r2SCAN+rVV10 run on SrPb2O2F2 (C2/m) finished: average of the 2 shortest interatomic distances from the F site = 2.406 Å